MgPt5P [P4/mmm] | r2SCAN meta-GGA | mean onsite force constant of the magnesium atoms 100 N/m | mean onsite force constant of the platinum atoms 183 N/m | mean onsite force constant of the phosphorus atoms 160 N/m
Al5As2PSe3 [Pmm2] | r2SCAN meta-GGA | mean onsite force constant of the aluminum atoms 170 N/m | mean onsite force constant of the arsenic atoms 185 N/m | mean onsite force constant of the phosphorus atoms 193 N/m | mean onsite force constant of the selenium atoms 131 N/m
Bi6MnSe10 [R-3m] | r²SCAN+rVV10 | mean onsite force constant of the bismuth atoms 88 N/m | mean onsite force constant of the manganese atoms 50 N/m | mean onsite force constant of the selenium atoms 75 N/m
Heusler Ni2TiGa [Fm-3m] | r2SCAN meta-GGA | mean onsite force constant of the nickel atoms 80 N/m | mean onsite force constant of the titanium atoms 166 N/m | mean onsite force constant of the gallium atoms 143 N/m
C2H8Br3CuNO [P-1] | r²SCAN+rVV10 | mean onsite force constant of the nitrogen atoms 982 N/m | mean onsite force constant of the hydrogen atoms 246 N/m | mean onsite force constant of the copper atoms 97 N/m | mean onsite force constant of the carbon atoms 835 N/m | mean onsite force constant of the oxygen atoms 497 N/m | mean onsite force constant of the bromine atoms 62 N/m
Ba2LaMoO6 [P2_1/c] | r²SCAN+U | mean onsite force constant of the barium atoms 82 N/m | mean onsite force constant of the lanthanum atoms 214 N/m | mean onsite force constant of the molybdenum atoms 437 N/m | mean onsite force constant of the oxygen atoms 138 N/m
Ti4Cu2O [Fd-3m] | r2SCAN meta-GGA | mean onsite force constant of the titanium atoms 170 N/m | mean onsite force constant of the copper atoms 126 N/m | mean onsite force constant of the oxygen atoms 176 N/m
AgScSe2 [P2_12_12_1] | r2SCAN meta-GGA | mean onsite force constant of the silver atoms 39 N/m | mean onsite force constant of the scandium atoms 94 N/m | mean onsite force constant of the selenium atoms 101 N/m
Ba2MgGa2As4 [C2/m] | r²SCAN+rVV10 | mean onsite force constant of the barium atoms 57 N/m | mean onsite force constant of the magnesium atoms 52 N/m | mean onsite force constant of the gallium atoms 117 N/m | mean onsite force constant of the arsenic atoms 102 N/m
K2Zn(NH2)4 [P-1] | r2SCAN meta-GGA | mean onsite force constant of the potassium atoms 41 N/m | mean onsite force constant of the zinc atoms 167 N/m | mean onsite force constant of the nitrogen atoms 525 N/m | mean onsite force constant of the hydrogen atoms 251 N/m
Ca4AsNTe [Cmcm] | r²SCAN+rVV10 | mean onsite force constant of the calcium atoms 91 N/m | mean onsite force constant of the arsenic atoms 64 N/m | mean onsite force constant of the nitrogen atoms 143 N/m | mean onsite force constant of the tellurium atoms 79 N/m
Sr2CaAlO4F [Fmmm] | r2SCAN meta-GGA | mean onsite force constant of the strontium atoms 134 N/m | mean onsite force constant of the calcium atoms 123 N/m | mean onsite force constant of the aluminum atoms 464 N/m | mean onsite force constant of the oxygen atoms 185 N/m | mean onsite force constant of the fluorine atoms 85 N/m
cubic NiP2 [Pa-3] | r2SCAN meta-GGA | mean onsite force constant of the nickel atoms 262 N/m | mean onsite force constant of the phosphorus atoms 222 N/m
Ba2Ir3O9 [I23] | r2SCAN meta-GGA | mean onsite force constant of the barium atoms 90 N/m | mean onsite force constant of the iridium atoms 613 N/m | mean onsite force constant of the oxygen atoms 210 N/m
Ag2ScInS4 [I-4] | r2SCAN meta-GGA | mean onsite force constant of the silver atoms 42 N/m | mean onsite force constant of the scandium atoms 175 N/m | mean onsite force constant of the indium atoms 156 N/m | mean onsite force constant of the sulfur atoms 124 N/m
Hf5Al2C3 [R-3m] | r2SCAN meta-GGA | mean onsite force constant of the hafnium atoms 268 N/m | mean onsite force constant of the aluminum atoms 78 N/m | mean onsite force constant of the carbon atoms 245 N/m
LaB5O9 [P2_1/c] | r2SCAN meta-GGA | mean onsite force constant of the lanthanum atoms 173 N/m | mean onsite force constant of the boron atoms 605 N/m | mean onsite force constant of the oxygen atoms 426 N/m
MgV(CO3)2 [R-3] | r²SCAN+U | mean onsite force constant of the magnesium atoms 154 N/m | mean onsite force constant of the vanadium atoms 224 N/m | mean onsite force constant of the carbon atoms 919 N/m | mean onsite force constant of the oxygen atoms 419 N/m
EuHgSn [P6_3mc] | r2SCAN meta-GGA | mean onsite force constant of the europium atoms 64 N/m | mean onsite force constant of the mercury atoms 63 N/m | mean onsite force constant of the tin atoms 87 N/m
1T-PtSe2 [P-3m1] | r²SCAN+rVV10 | mean onsite force constant of the platinum atoms 286 N/m | mean onsite force constant of the selenium atoms 157 N/m
K3Y2ScS6 [C2/m] | r²SCAN+rVV10 | mean onsite force constant of the potassium atoms 43 N/m | mean onsite force constant of the yttrium atoms 143 N/m | mean onsite force constant of the scandium atoms 118 N/m | mean onsite force constant of the sulfur atoms 101 N/m
BaPr2PdO5 [P4/mbm] | r2SCAN meta-GGA | mean onsite force constant of the barium atoms 69 N/m | mean onsite force constant of the praseodymium atoms 217 N/m | mean onsite force constant of the palladium atoms 383 N/m | mean onsite force constant of the oxygen atoms 153 N/m
Sr2ZnBiSb [Cmc2_1] | r²SCAN+rVV10 | mean onsite force constant of the strontium atoms 65 N/m | mean onsite force constant of the zinc atoms 54 N/m | mean onsite force constant of the bismuth atoms 81 N/m | mean onsite force constant of the antimony atoms 89 N/m
Ag2CdSnTe4 [I-42m] | r²SCAN+rVV10 | mean onsite force constant of the silver atoms 55 N/m | mean onsite force constant of the cadmium atoms 68 N/m | mean onsite force constant of the tin atoms 142 N/m | mean onsite force constant of the tellurium atoms 105 N/m
langasite-type Sr3Al3NbSi2O14 | r2SCAN meta-GGA | mean onsite force constant of the strontium atoms 112 N/m | mean onsite force constant of the aluminum atoms 419 N/m | mean onsite force constant of the niobium atoms 495 N/m | mean onsite force constant of the silicon atoms 756 N/m | mean onsite force constant of the oxygen atoms 283 N/m
Ca4Bi6O13 [Amm2] | r2SCAN meta-GGA | mean onsite force constant of the calcium atoms 122 N/m | mean onsite force constant of the bismuth atoms 258 N/m | mean onsite force constant of the oxygen atoms 139 N/m
Mo2O3 [R-3c] | r²SCAN+U | mean onsite force constant of the molybdenum atoms 332 N/m | mean onsite force constant of the oxygen atoms 212 N/m
C54-TiSi2 | r2SCAN meta-GGA | mean onsite force constant of the titanium atoms 241 N/m | mean onsite force constant of the silicon atoms 140 N/m
Sm2US5 [Pnma] | r2SCAN meta-GGA | mean onsite force constant of the samarium atoms 107 N/m | mean onsite force constant of the uranium atoms 185 N/m | mean onsite force constant of the sulfur atoms 106 N/m
La2ZnRhO6 [P2_1/c] | r2SCAN meta-GGA | mean onsite force constant of the lanthanum atoms 155 N/m | mean onsite force constant of the zinc atoms 138 N/m | mean onsite force constant of the rhodium atoms 514 N/m | mean onsite force constant of the oxygen atoms 152 N/m
CuAu-I-type MnPd | r2SCAN meta-GGA | mean onsite force constant of the manganese atoms 116 N/m | mean onsite force constant of the palladium atoms 134 N/m
Ca3Ir4Si4 [I-43m] | r2SCAN meta-GGA | mean onsite force constant of the calcium atoms 78 N/m | mean onsite force constant of the iridium atoms 234 N/m | mean onsite force constant of the silicon atoms 200 N/m